First-principles data

orthorhombic Sr2Pt2Cd intermetallic (Immm), r2SCAN-optimized geometry with lattice parameters a < b < c | LAK | ρλ along the a axis at constant λ: 13.4 ×10⁻¹⁶ Ω m² | resistivity–mean free path product for transport along b, constant-λ approximation: 14.5 ×10⁻¹⁶ Ω m² | c-axis ρ₀λ figure of merit in the constant-mean-free-path approximation: 24.6 ×10⁻¹⁶ Ω m² | ρλ (constant λ, from direction-averaged σ): 16.3 ×10⁻¹⁶ Ω m²
half-Heusler MgNiSb, r2SCAN-optimized geometry | HSE06 | resistivity–mean free path product, constant-λ approximation: 10.4 ×10⁻¹⁶ Ω m²
SrCu2Si2 (I4/mmm) | HSE06 (remark: not checked against measurements) | ρλ along the a axis at constant λ: 13.9 ×10⁻¹⁶ Ω m² | c-axis ρ₀λ figure of merit in the constant-mean-free-path approximation: 10.3 ×10⁻¹⁶ Ω m² | directionally averaged resistivity–mean free path product, constant-λ approximation: 12.5 ×10⁻¹⁶ Ω m²
monoclinic nickel telluride Ni3Te2 (P21/m), r2SCAN-relaxed structure, b < a < c | LAK | ρλ (constant λ, from direction-averaged σ): 16.2 ×10⁻¹⁶ Ω m²
tetragonal tantalum boride Ta3B2 (P4/mbm) | RPBE (remark: not checked against measurements) | ρλ along the a axis at constant λ: 18.2 ×10⁻¹⁶ Ω m² | c-axis ρ₀λ figure of merit in the constant-mean-free-path approximation: 11.5 ×10⁻¹⁶ Ω m² | directionally averaged resistivity–mean free path product, constant-λ approximation: 15.2 ×10⁻¹⁶ Ω m²
cubic La4RuCd intermetallic (F-43m), r2SCAN-optimized geometry | r2SCAN | resistivity–mean free path product, constant-λ approximation: 37.9 ×10⁻¹⁶ Ω m²
cubic LiTl intermetallic (Pm-3m), r2SCAN-optimized geometry | HSE06 | resistivity–mean free path product, constant-λ approximation: 8.73 ×10⁻¹⁶ Ω m²
AuCd-type MoIr | r2SCAN (remark: not checked against measurements; the phonons aren't converged) | ρλ along the a axis at constant λ: 6.40 ×10⁻¹⁶ Ω m² | resistivity–mean free path product for transport along b, constant-λ approximation: 6.13 ×10⁻¹⁶ Ω m² | c-axis ρ₀λ figure of merit in the constant-mean-free-path approximation: 8.37 ×10⁻¹⁶ Ω m² | directionally averaged resistivity–mean free path product, constant-λ approximation: 6.83 ×10⁻¹⁶ Ω m²
orthorhombic strontium calcium indium germanide SrCa2In2Ge (Cmcm), r2SCAN-optimized geometry with lattice parameters a < b < c | r2SCAN | ρλ along the a axis at constant λ: 14.5 ×10⁻¹⁶ Ω m² | resistivity–mean free path product for transport along b, constant-λ approximation: 97.3 ×10⁻¹⁶ Ω m² | c-axis ρ₀λ figure of merit in the constant-mean-free-path approximation: 110 ×10⁻¹⁶ Ω m² | ρλ (constant λ, from direction-averaged σ): 34.0 ×10⁻¹⁶ Ω m²
tetragonal LiIrSn4 intermetallic (I4/mcm), r2SCAN-optimized geometry | r2SCAN + SOC | ρλ along the a axis at constant λ: 81.4 ×10⁻¹⁶ Ω m² | c-axis ρ₀λ figure of merit in the constant-mean-free-path approximation: 27.2 ×10⁻¹⁶ Ω m² | ρλ (constant λ, from direction-averaged σ): 48.9 ×10⁻¹⁶ Ω m²
orthorhombic SrIn intermetallic (Fdd2), r²SCAN meta-GGA geometry, axes labelled b, a, c from longest to shortest | PBEsol | ρλ along the a axis at constant λ: 55.8 ×10⁻¹⁶ Ω m² | resistivity–mean free path product for transport along b, constant-λ approximation: 86.3 ×10⁻¹⁶ Ω m² | c-axis ρ₀λ figure of merit in the constant-mean-free-path approximation: 109 ×10⁻¹⁶ Ω m² | ρλ (constant λ, from direction-averaged σ): 77.5 ×10⁻¹⁶ Ω m²
orthorhombic TaPt3 intermetallic (Pmmn), at the r2SCAN equilibrium geometry, lattice constants ordered a < c < b | r2SCAN + SOC | ρλ along the a axis at constant λ: 15.4 ×10⁻¹⁶ Ω m² | resistivity–mean free path product for transport along b, constant-λ approximation: 14.6 ×10⁻¹⁶ Ω m² | c-axis ρ₀λ figure of merit in the constant-mean-free-path approximation: 34.4 ×10⁻¹⁶ Ω m² | ρλ (constant λ, from direction-averaged σ): 18.4 ×10⁻¹⁶ Ω m²
SrSn4 (Cmcm), r2SCAN structure, axes a < c < b | HSE06 | ρλ along the a axis at constant λ: 11.6 ×10⁻¹⁶ Ω m² | resistivity–mean free path product for transport along b, constant-λ approximation: 16.5 ×10⁻¹⁶ Ω m² | c-axis ρ₀λ figure of merit in the constant-mean-free-path approximation: 16.8 ×10⁻¹⁶ Ω m² | ρλ (constant λ, from direction-averaged σ): 14.5 ×10⁻¹⁶ Ω m²
Zr5AgSb3 (P63/mcm), r2SCAN structure | HSE06 | ρλ along the a axis at constant λ: 41.6 ×10⁻¹⁶ Ω m² | c-axis ρ₀λ figure of merit in the constant-mean-free-path approximation: 15.8 ×10⁻¹⁶ Ω m² | ρλ (constant λ, from direction-averaged σ): 26.9 ×10⁻¹⁶ Ω m²
tetragonal CaZn2Al2 intermetallic (I4/mmm) | HSE06 (remark: not checked against measurements) | ρλ along the a axis at constant λ: 11.3 ×10⁻¹⁶ Ω m² | c-axis ρ₀λ figure of merit in the constant-mean-free-path approximation: 12.5 ×10⁻¹⁶ Ω m² | directionally averaged resistivity–mean free path product, constant-λ approximation: 11.7 ×10⁻¹⁶ Ω m²
D024 HfPd3 (P63/mmc), r2SCAN structure | PBEsol | ρλ along the a axis at constant λ: 48.7 ×10⁻¹⁶ Ω m² | c-axis ρ₀λ figure of merit in the constant-mean-free-path approximation: 28.0 ×10⁻¹⁶ Ω m² | ρλ (constant λ, from direction-averaged σ): 39.0 ×10⁻¹⁶ Ω m²
tetragonal LiBi intermetallic (P4/mmm) | PBEsol (remark: not checked against measurements) | ρλ along the a axis at constant λ: 8.38 ×10⁻¹⁶ Ω m² | c-axis ρ₀λ figure of merit in the constant-mean-free-path approximation: 14.6 ×10⁻¹⁶ Ω m² | directionally averaged resistivity–mean free path product, constant-λ approximation: 9.77 ×10⁻¹⁶ Ω m²
cubic Au2ScAl intermetallic (Fm-3m) | RPBE (remark: not checked against measurements; the phonons aren't converged; the lattice has imaginary phonons at 295 K in one or more functionals) | resistivity–mean free path product, constant-λ approximation: 10.6 ×10⁻¹⁶ Ω m²
tetragonal dimolybdenum nitride (Mo2N) (I41/amd), r2SCAN-optimized geometry | PBEsol (remark: the lattice has imaginary phonons at 295 K in one or more functionals) | ρλ along the a axis at constant λ: 7.67 ×10⁻¹⁶ Ω m² | c-axis ρ₀λ figure of merit in the constant-mean-free-path approximation: 8.72 ×10⁻¹⁶ Ω m² | ρλ (constant λ, from direction-averaged σ): 7.99 ×10⁻¹⁶ Ω m²
tetragonal La2Rh2In intermetallic (P4/mbm), r2SCAN-optimized geometry | r2SCAN | ρλ along the a axis at constant λ: 31.1 ×10⁻¹⁶ Ω m² | c-axis ρ₀λ figure of merit in the constant-mean-free-path approximation: 16.5 ×10⁻¹⁶ Ω m² | ρλ (constant λ, from direction-averaged σ): 24.0 ×10⁻¹⁶ Ω m²
B11 ZrAg, r2SCAN-optimized geometry | LAK | ρλ along the a axis at constant λ: 12.4 ×10⁻¹⁶ Ω m² | c-axis ρ₀λ figure of merit in the constant-mean-free-path approximation: 16.9 ×10⁻¹⁶ Ω m² | ρλ (constant λ, from direction-averaged σ): 13.6 ×10⁻¹⁶ Ω m²
cubic ZrCu2Zn intermetallic (Fm-3m), r2SCAN-optimized geometry | PBEsol | resistivity–mean free path product, constant-λ approximation: 15.1 ×10⁻¹⁶ Ω m²
C40 niobium disilicide (P6222) | RPBE (remark: not checked against measurements) | ρλ along the a axis at constant λ: 20.3 ×10⁻¹⁶ Ω m² | c-axis ρ₀λ figure of merit in the constant-mean-free-path approximation: 19.8 ×10⁻¹⁶ Ω m² | directionally averaged resistivity–mean free path product, constant-λ approximation: 20.2 ×10⁻¹⁶ Ω m²
tetragonal PtTl2 intermetallic (I4/mcm), r2SCAN-optimized geometry | r2SCAN + SOC | ρλ along the a axis at constant λ: 16.2 ×10⁻¹⁶ Ω m² | c-axis ρ₀λ figure of merit in the constant-mean-free-path approximation: 23.2 ×10⁻¹⁶ Ω m² | ρλ (constant λ, from direction-averaged σ): 18.0 ×10⁻¹⁶ Ω m²